Relaxed structures from a DFT study of B on Si's site at the Si core of the 90° Shockley partial in SiC (F-43m)

They can include metastable forms and reference structures, such as a clean host or a free molecule. Learned potentials proposed many of the starting structures, and made any amorphous part.

The defect in the dipole's cell (BC288Si287, charge +3), relaxed in r2SCAN:
576
Lattice="15.0888 -15.1411 0.0158 16.9147 15.1411 -0.0209 0 0 12.3218" pbc="T T T"
C 12.055 -10.414 0.01
C 17.399 -10.396 0.01
Si 13.835 -9.778 0.009
C 8.441 -7.885 0.016
C 13.822 -7.882 0.007
C 19.14 -7.872 0.007
Si 15.605 -7.254 0.006
Si 20.907 -7.252 0.006
Si 10.237 -7.246 0.007
C 15.64 -5.362 0.003
C 20.927 -5.383 0.007
Si 22.7 -4.783 0.021
Si 6.617 -4.689 0.009
Si 12.083 -4.724 0.003
Si 17.43 -4.735 0.002
C 22.752 -2.9 0.021
C 27.849 -2.915 0.005
C 6.568 -2.763 0.006
C 12.17 -2.818 0.005
Si 2.877 -2.207 0.004
Si 14.017 -2.208 0.002
C 2.624 -0.314 0.017
C 14.242 -0.313 0.006
C 8.128 -0.172 0.037
Si 6.107 0.41 0.03
C 16.259 2.211 -0.005
C 27.271 2.158 0.003
Si 29.045 2.829 -0.008
C 18.147 4.734 -0.002
C 23.547 4.68 0.027
C 12.842 4.751 -0.001
Si 25.35 5.324 0.003
Si 14.622 5.375 -0.003
Si 19.949 5.354 0.002
C 9.341 7.242 -0.003
C 14.628 7.25 0.003
C 19.968 7.256 0
Si 11.104 7.858 0.016
Si 16.398 7.886 -0.003
Si 21.76 7.887 0.005
C 11.082 9.716 0.045
C 16.363 9.773 -0.007
C 21.744 9.801 -0.005
Si 12.829 10.358 0.003
Si 18.128 10.404 -0.01
C 18.037 12.297 -0.018
Si 23.543 2.753 0.063
Si 24.524 -2.321 0.168
C 25.058 -0.499 0.604
C 26.593 -0.493 1.314
B 8.439 0.617 1.429
C 13.059 -12.935 1.546
Si 14.816 -12.293 1.549
C 14.741 -10.405 1.549
C 20.039 -10.374 1.543
Si 16.504 -9.767 1.548
C 11.127 -7.887 1.549
C 16.491 -7.884 1.546
C 21.78 -7.89 1.545
Si 12.926 -7.258 1.548
Si 23.547 -7.289 1.549
Si 18.26 -7.25 1.546
C 12.96 -5.351 1.547
C 18.29 -5.37 1.542
C 7.546 -5.306 1.547
Si 20.066 -4.753 1.545
Si 9.356 -4.68 1.527
Si 14.768 -4.734 1.544
C 20.145 -2.87 1.537
C 3.827 -2.82 1.549
C 14.864 -2.837 1.544
C 9.39 -2.74 1.499
Si 11.271 -2.191 1.525
Si 16.688 -2.209 1.536
C 22.166 -0.382 1.485
C 11.509 -0.286 1.539
C 16.91 -0.321 1.522
Si 18.751 0.311 1.495
Si 30.177 0.313 1.509
Si 3.44 0.351 1.536
Si 13.435 0.353 1.54
C 3.276 2.231 1.535
C 8.428 2.202 1.491
C 13.605 2.224 1.533
C 18.948 2.197 1.524
Si 20.79 2.802 1.53
Si 4.99 2.913 1.508
Si 10.163 2.916 1.528
Si 15.413 2.855 1.533
C 15.48 4.735 1.538
C 20.841 4.707 1.54
C 26.243 4.664 1.538
C 10.198 4.761 1.531
Si 6.701 5.401 1.518
Si 11.975 5.375 1.541
Si 17.27 5.368 1.537
C 22.664 7.248 1.548
C 17.286 7.257 1.538
Si 13.744 7.872 1.544
Si 19.069 7.886 1.538
C 13.713 9.747 1.546
C 19.041 9.784 1.533
Si 15.463 10.394 1.534
Si 20.819 10.417 1.532
C 15.376 12.28 1.522
Si 17.113 12.928 1.52
C 16.903 14.821 1.516
Si 11.129 -9.808 1.552
Si 7.541 -7.245 1.557
C 23.542 -5.446 1.558
Si 25.292 -4.834 1.623
Si 21.922 -2.272 1.551
Si 26.967 -2.328 1.552
Si 5.604 -2.183 1.551
C 5.337 -0.284 1.562
Si 26.269 2.724 1.55
Si 22.651 5.321 1.565
C 11.98 7.234 1.553
C 25.264 -2.994 1.713
C 24.382 2.106 1.654
Si 23.918 0.232 1.866
C 8.682 -0.179 2.867
Si 8.488 -2.118 3.024
C 29.288 -0.336 3.01
Si 21.335 0.268 3.014
Si 27.404 0.265 2.961
Si 7.61 2.928 3.031
C 15.727 -12.925 3.088
Si 17.465 -12.276 3.091
C 12.052 -10.422 3.089
C 17.4 -10.401 3.089
Si 13.833 -9.782 3.088
Si 19.148 -9.756 3.087
C 8.439 -7.888 3.096
C 13.822 -7.886 3.086
C 19.134 -7.891 3.085
Si 15.605 -7.257 3.085
Si 20.896 -7.271 3.083
Si 10.233 -7.242 3.088
C 15.642 -5.366 3.082
C 20.903 -5.418 3.084
C 10.25 -5.307 3.079
Si 22.669 -4.843 3.09
Si 6.637 -4.677 3.089
Si 12.072 -4.711 3.084
Si 17.43 -4.737 3.081
C 22.674 -3.019 3.087
C 27.852 -2.902 3.1
C 12.137 -2.795 3.084
C 17.527 -2.849 3.075
C 6.616 -2.713 3.081
Si 2.875 -2.208 3.085
Si 13.999 -2.204 3.081
Si 19.322 -2.225 3.073
C 2.654 -0.307 3.084
C 14.208 -0.311 3.083
C 19.534 -0.337 3.051
Si 0.825 0.327 3.07
Si 16.073 0.327 3.068
Si 10.762 0.432 3.074
Si 5.834 0.499 3.099
C 16.26 2.21 3.069
C 21.651 2.155 3.093
C 27.247 2.163 3.063
C 5.862 2.304 3.077
C 10.985 2.267 3.068
Si 18.077 2.84 3.067
Si 29.034 2.819 3.06
Si 12.783 2.876 3.077
C 12.835 4.741 3.081
C 18.148 4.732 3.074
C 23.543 4.678 3.127
C 7.584 4.771 3.057
Si 25.35 5.32 3.085
Si 9.342 5.4 3.073
Si 14.616 5.371 3.079
Si 19.951 5.352 3.079
C 9.337 7.245 3.08
C 14.626 7.247 3.082
C 19.971 7.258 3.077
Si 11.107 7.851 3.1
Si 16.396 7.884 3.078
Si 21.765 7.889 3.083
C 11.091 9.699 3.127
C 16.363 9.772 3.074
C 21.754 9.815 3.074
Si 12.828 10.361 3.092
Si 18.126 10.404 3.071
C 18.037 12.298 3.062
Si 14.469 12.917 3.054
Si 23.531 2.753 3.183
Si 24.356 -2.346 3.265
C 23.841 -0.513 3.73
C 22.299 -0.502 4.401
C 26.737 -0.38 4.546
Si 8.38 0.546 4.52
C 13.046 -12.937 4.621
Si 14.811 -12.298 4.627
C 14.738 -10.409 4.629
C 20.041 -10.373 4.63
Si 11.148 -9.785 4.63
Si 16.502 -9.771 4.629
C 11.138 -7.874 4.625
C 16.489 -7.887 4.626
C 21.781 -7.884 4.622
Si 12.932 -7.251 4.624
Si 18.258 -7.254 4.624
Si 23.548 -7.277 4.637
Si 7.54 -7.247 4.637
C 18.286 -5.377 4.622
C 23.545 -5.428 4.642
C 7.542 -5.308 4.631
C 12.964 -5.348 4.618
Si 20.06 -4.765 4.621
Si 9.349 -4.671 4.62
Si 14.77 -4.732 4.619
C 20.131 -2.893 4.617
C 3.825 -2.825 4.623
C 14.868 -2.838 4.612
C 9.364 -2.707 4.609
Si 21.905 -2.328 4.608
Si 26.962 -2.27 4.63
Si 5.599 -2.192 4.621
Si 11.256 -2.162 4.636
Si 16.688 -2.207 4.612
C 5.311 -0.286 4.639
C 16.904 -0.319 4.603
Si 18.727 0.315 4.592
Si 30.159 0.311 4.569
Si 3.44 0.358 4.628
Si 13.397 0.359 4.628
C 3.275 2.234 4.618
C 13.614 2.229 4.613
C 18.935 2.203 4.61
C 8.45 2.333 4.61
Si 20.77 2.816 4.616
Si 26.34 2.804 4.636
Si 4.991 2.913 4.644
Si 15.417 2.854 4.612
Si 10.219 2.953 4.626
C 15.485 4.737 4.617
C 20.833 4.717 4.624
C 26.279 4.71 4.621
C 10.214 4.789 4.616
Si 22.644 5.333 4.647
Si 6.702 5.405 4.604
Si 11.99 5.39 4.629
Si 17.273 5.367 4.616
C 11.988 7.245 4.638
C 17.288 7.257 4.617
C 22.66 7.253 4.629
Si 13.751 7.876 4.625
Si 19.07 7.883 4.618
C 13.72 9.747 4.625
C 19.041 9.783 4.612
Si 15.466 10.4 4.614
Si 20.818 10.411 4.614
C 15.379 12.289 4.6
Si 17.118 12.931 4.601
C 16.909 14.825 4.583
Si 25.302 -4.821 4.682
C 25.279 -2.972 4.737
C 11.461 -0.257 4.653
C 24.557 2.141 4.739
Si 24.988 0.259 4.951
C 7.845 -0.292 6.049
Si 21.507 0.26 6.043
C 10.262 -5.318 6.149
C 12.172 -2.814 6.143
Si 8.327 -2.168 6.125
Si 14.018 -2.199 6.149
Si 19.331 -2.221 6.148
C 14.256 -0.31 6.136
C 19.617 -0.339 6.094
C 29.372 -0.337 6.125
Si 16.076 0.328 6.136
Si 27.571 0.265 6.079
C 21.683 2.156 6.133
Si 18.075 2.844 6.149
C 7.582 4.804 6.143
C 18.047 12.304 6.144
Si 14.477 12.911 6.142
C 15.724 -12.925 6.168
Si 17.464 -12.279 6.178
C 12.056 -10.414 6.172
C 17.402 -10.398 6.169
Si 13.836 -9.778 6.171
Si 19.149 -9.741 6.169
C 8.44 -7.884 6.177
C 13.822 -7.881 6.166
C 19.141 -7.873 6.164
Si 15.606 -7.253 6.166
Si 10.236 -7.244 6.164
Si 20.907 -7.249 6.164
C 15.64 -5.361 6.162
C 20.927 -5.38 6.165
Si 22.701 -4.781 6.181
Si 6.601 -4.712 6.174
Si 12.081 -4.716 6.155
Si 17.429 -4.734 6.161
C 22.752 -2.899 6.182
C 27.851 -2.912 6.166
C 6.535 -2.807 6.17
C 17.528 -2.844 6.154
Si 2.892 -2.205 6.173
C 2.682 -0.308 6.179
Si 0.832 0.328 6.155
Si 6.078 0.384 6.205
C 16.264 2.213 6.15
C 27.272 2.158 6.164
C 5.887 2.261 6.161
C 11.072 2.362 6.161
Si 23.542 2.753 6.223
Si 29.047 2.83 6.154
Si 12.83 2.916 6.163
Si 7.586 2.968 6.158
C 18.148 4.734 6.157
C 23.546 4.68 6.188
C 12.867 4.774 6.165
Si 25.35 5.325 6.164
Si 9.346 5.412 6.159
Si 14.634 5.388 6.162
Si 19.948 5.352 6.162
C 9.341 7.254 6.16
C 14.638 7.261 6.164
C 19.965 7.253 6.161
Si 11.108 7.866 6.181
Si 16.404 7.893 6.159
Si 21.755 7.879 6.166
C 11.084 9.722 6.207
C 16.369 9.78 6.155
C 21.734 9.788 6.157
Si 12.832 10.362 6.165
Si 18.133 10.41 6.153
Si 24.524 -2.32 6.329
Si 10.902 0.526 6.304
C 25.057 -0.498 6.765
Si 8.813 0.533 7.414
C 26.593 -0.491 7.474
C 9.41 -2.729 7.628
C 22.164 -0.381 7.646
C 13.063 -12.934 7.706
Si 14.82 -12.293 7.711
C 14.743 -10.405 7.709
C 20.037 -10.366 7.7
Si 11.129 -9.805 7.712
Si 16.506 -9.768 7.71
C 11.127 -7.882 7.708
C 16.492 -7.883 7.706
C 21.777 -7.873 7.703
Si 12.926 -7.255 7.706
Si 23.547 -7.279 7.713
Si 7.543 -7.241 7.72
Si 18.261 -7.249 7.705
C 18.29 -5.368 7.702
C 23.543 -5.438 7.719
C 7.551 -5.3 7.709
C 12.959 -5.348 7.701
Si 20.066 -4.751 7.705
Si 9.365 -4.671 7.677
Si 14.767 -4.73 7.701
C 20.144 -2.868 7.697
C 3.839 -2.814 7.717
C 14.865 -2.833 7.696
Si 21.921 -2.271 7.711
Si 26.968 -2.325 7.714
Si 5.619 -2.156 7.734
Si 11.331 -2.16 7.679
Si 16.689 -2.204 7.692
C 11.749 -0.3 7.725
C 16.917 -0.317 7.673
Si 13.498 0.336 7.701
Si 18.752 0.312 7.651
Si 30.187 0.315 7.668
Si 3.506 0.35 7.735
C 3.273 2.229 7.698
C 13.644 2.223 7.696
C 18.951 2.199 7.684
C 8.452 2.338 7.66
Si 26.27 2.725 7.711
Si 20.791 2.803 7.69
Si 4.985 2.912 7.697
Si 15.427 2.857 7.696
Si 10.206 2.973 7.694
C 15.493 4.74 7.7
C 20.842 4.709 7.701
C 26.243 4.666 7.699
C 10.222 4.81 7.703
Si 22.652 5.323 7.727
Si 6.694 5.422 7.682
Si 11.995 5.398 7.705
Si 17.277 5.372 7.698
C 11.991 7.253 7.716
C 17.292 7.262 7.699
C 22.666 7.25 7.709
Si 13.753 7.883 7.706
Si 19.073 7.89 7.699
C 13.719 9.756 7.707
C 19.046 9.789 7.695
Si 15.469 10.4 7.696
Si 20.825 10.424 7.697
C 15.383 12.286 7.683
Si 17.122 12.931 7.683
C 16.922 14.824 7.674
Si 25.294 -4.83 7.785
C 5.374 -0.259 7.785
C 24.382 2.107 7.815
C 25.265 -2.99 7.875
Si 23.916 0.233 8.027
C 9.109 -0.27 9.107
Si 27.405 0.266 9.12
C 12.052 -10.42 9.249
Si 13.833 -9.781 9.248
Si 19.149 -9.753 9.248
C 13.822 -7.884 9.246
C 19.134 -7.886 9.246
Si 15.605 -7.254 9.245
Si 20.895 -7.267 9.246
Si 10.233 -7.235 9.248
C 15.64 -5.362 9.242
C 20.903 -5.414 9.247
C 10.253 -5.298 9.239
Si 12.078 -4.712 9.243
Si 17.428 -4.735 9.242
C 22.673 -3.017 9.248
C 12.16 -2.808 9.245
C 17.524 -2.846 9.236
Si 14.021 -2.198 9.241
Si 19.32 -2.223 9.235
Si 8.597 -2.109 9.204
C 19.531 -0.335 9.213
C 29.291 -0.334 9.167
Si 0.841 0.327 9.235
Si 16.105 0.327 9.235
Si 21.333 0.269 9.176
Si 10.88 0.358 9.22
C 11.018 2.243 9.216
C 16.276 2.213 9.234
C 27.248 2.164 9.223
C 5.84 2.344 9.241
Si 18.085 2.843 9.23
Si 29.035 2.82 9.22
Si 12.795 2.869 9.226
Si 7.576 2.976 9.195
C 12.847 4.742 9.24
C 18.155 4.736 9.237
C 7.581 4.817 9.213
Si 25.35 5.323 9.247
Si 9.342 5.42 9.235
Si 14.622 5.372 9.238
Si 19.956 5.357 9.241
C 14.631 7.249 9.243
C 9.34 7.263 9.244
C 19.977 7.265 9.239
Si 16.4 7.887 9.239
Si 21.772 7.899 9.245
C 16.366 9.774 9.236
C 21.768 9.829 9.236
Si 18.13 10.407 9.233
C 18.04 12.299 9.225
Si 14.471 12.919 9.214
C 15.727 -12.925 9.251
Si 17.468 -12.282 9.257
C 17.401 -10.401 9.251
C 8.441 -7.885 9.258
Si 22.669 -4.84 9.252
Si 6.655 -4.649 9.255
C 27.854 -2.899 9.26
C 6.658 -2.67 9.255
Si 2.881 -2.202 9.251
C 2.664 -0.306 9.256
C 14.29 -0.31 9.251
C 21.651 2.156 9.254
Si 23.531 2.755 9.345
C 23.544 4.68 9.288
Si 11.11 7.859 9.261
C 11.094 9.706 9.289
Si 12.831 10.365 9.253
Si 24.355 -2.344 9.427
Si 6.061 0.501 9.397
C 23.839 -0.512 9.891
Si 8.171 0.549 10.494
C 22.297 -0.501 10.563
C 26.737 -0.379 10.705
Si 30.156 0.311 10.728
C 8.442 2.356 10.719
Si 10.184 2.93 10.731
C 16.9 14.824 10.739
C 13.045 -12.937 10.782
Si 14.81 -12.298 10.788
C 14.737 -10.408 10.79
C 20.036 -10.363 10.798
Si 11.148 -9.783 10.791
Si 16.502 -9.77 10.789
C 11.138 -7.871 10.786
C 16.488 -7.886 10.787
C 21.781 -7.879 10.789
Si 12.932 -7.25 10.786
Si 18.258 -7.253 10.786
Si 23.548 -7.274 10.8
Si 7.543 -7.239 10.799
C 18.284 -5.376 10.784
C 23.545 -5.425 10.805
C 7.553 -5.298 10.795
C 12.965 -5.348 10.783
Si 20.059 -4.765 10.784
Si 25.302 -4.82 10.843
Si 9.361 -4.667 10.794
Si 14.77 -4.732 10.783
C 20.13 -2.893 10.779
C 3.829 -2.826 10.786
C 14.87 -2.837 10.783
C 9.404 -2.72 10.803
Si 21.904 -2.327 10.77
Si 26.962 -2.27 10.79
Si 5.6 -2.154 10.793
Si 11.294 -2.184 10.796
Si 16.691 -2.206 10.78
C 11.595 -0.291 10.798
C 16.914 -0.318 10.781
Si 3.453 0.342 10.816
Si 13.47 0.35 10.78
Si 18.732 0.316 10.762
C 3.271 2.229 10.788
C 13.622 2.224 10.776
C 18.938 2.204 10.775
Si 20.772 2.818 10.779
Si 26.34 2.805 10.796
Si 4.983 2.919 10.782
Si 15.423 2.855 10.772
C 15.486 4.736 10.779
C 20.836 4.72 10.786
C 26.279 4.71 10.782
C 10.217 4.778 10.767
Si 22.646 5.336 10.809
Si 6.7 5.408 10.766
Si 11.984 5.384 10.777
Si 17.275 5.368 10.777
C 11.988 7.241 10.796
C 17.289 7.257 10.779
C 22.664 7.259 10.79
Si 13.749 7.873 10.784
Si 19.072 7.886 10.779
C 13.719 9.744 10.786
C 19.044 9.783 10.773
Si 15.465 10.398 10.774
Si 20.822 10.42 10.773
C 15.376 12.287 10.76
Si 17.114 12.93 10.759
C 25.279 -2.971 10.898
C 5.239 -0.281 10.871
C 24.557 2.141 10.9
Si 24.988 0.259 11.111
Si 21.508 0.259 12.206
Si 27.569 0.264 12.24
C 15.718 -12.926 12.331
Si 17.459 -12.277 12.33
Si 19.147 -9.74 12.328
C 10.263 -5.323 12.322
C 17.529 -2.845 12.32
Si 19.332 -2.222 12.312
Si 8.38 -2.103 12.32
C 19.62 -0.339 12.261
C 29.369 -0.339 12.285
Si 0.808 0.324 12.317
Si 16.077 0.326 12.315
Si 11.002 0.499 12.303
C 21.684 2.156 12.296
C 5.89 2.268 12.313
C 11.006 2.299 12.3
Si 18.074 2.844 12.313
Si 7.606 2.936 12.28
Si 12.808 2.896 12.309
C 7.586 4.782 12.306
Si 9.343 5.396 12.306
Si 14.474 12.908 12.302
